DFT results

When a pair made of Mn incorporated on the Ga sublattice and As incorporated on the N sublattice (MnGa–AsN) in hexagonal gallium mononitride (charge +2, spin 1, about C3v symmetry, nucleus: Ga with 4 N at 1.93 to 1.95 Å, 5.82 Å from the atom with the most spin, mean of 6 alike) is calculated with r2SCAN on HSE06 geometries, the CQ(⁶⁹Ga) is -6.56 MHz and the spin density integrated over the atom's Voronoi cell is 0.001 electrons.